Calculated properties

SiO2(101) (α-cristobalite, 4.9 single silanols/nm²), band of the O-H stretch of hydrogen-bonded OH bonded to Hf (one mode per cell) at the reacting site before the step O-Hf(C5H5)(OH)2* + H2O → O-Hf(OH)3* + CpH (earlier: HfCp(NMe2)3 binds at O-H and loses NMe2 as HNMe2, then H2O replaces the grafted group's NMe2 with OH, releasing HNMe2 (twice)), 1.6 nm² supercell
functional: rev-vdW-DF2
average interatomic distance in the bonds that stretch: 0.979 Å